Task: estimate the r²SCAN result for BaCoGe (C2/m, monoclinic).
Answer: mean Bader charge (Ba) 1.24 e, mean Bader charge (Co) -0.30 e and mean Bader charge (Ge) -0.94 e

Task: estimate the r²SCAN+rVV10 result for K3Pa2NpSe6 (C2/m, monoclinic).
Answer: largest spin moment within a sphere 3.80 μB